Crystal, Symmetry, Method, Result
CaMn4In8, "I4/mmm, tetragonal", r²SCAN, maximum ρλ over the transport axes 18.0 ×10⁻¹⁶ Ω m²; spin polarization P of the electric current 26 %
Mg2Ir5GaB2, "P4/mbm, tetragonal", r²SCAN, maximum ρλ over the transport axes 22.2 ×10⁻¹⁶ Ω m²
CaMg5Sn6, "C2/m, monoclinic", r²SCAN, maximum ρλ over the transport axes 86.1 ×10⁻¹⁶ Ω m²
Ti5Sb3Se, "P63/mcm, hexagonal", r²SCAN, maximum ρλ over the transport axes 23.0 ×10⁻¹⁶ Ω m²; spin polarization P of the electric current 7 %
Be4B (tetraberyllium boride), "P4/nmm, tetragonal", r²SCAN, maximum ρλ over the transport axes 26.2 ×10⁻¹⁶ Ω m²
SrPd2Bi, "Pna21, orthorhombic", r²SCAN, maximum ρλ over the transport axes 79.4 ×10⁻¹⁶ Ω m²
Cu (copper), "P6/mmm, hexagonal", r²SCAN, maximum ρλ over the transport axes 7.57 ×10⁻¹⁶ Ω m²
ZrTi2Te4, "C2/m, monoclinic", r2SCAN+rVV10, maximum ρλ over the transport axes 75.5 ×10⁻¹⁶ Ω m²; spin polarization P of the electric current 7 %
Y2Ir4Ga3Sn, "P-4m2, tetragonal", r²SCAN, maximum ρλ over the transport axes 27.4 ×10⁻¹⁶ Ω m²
KAgPb2, "Cmcm, orthorhombic", r²SCAN, maximum ρλ over the transport axes 47.2 ×10⁻¹⁶ Ω m²
IrZn2, "P4/mmm, tetragonal", r²SCAN, maximum ρλ over the transport axes 16.1 ×10⁻¹⁶ Ω m²
Y2Pt9Zn, "P4/mmm, tetragonal", r²SCAN, maximum ρλ over the transport axes 21.4 ×10⁻¹⁶ Ω m²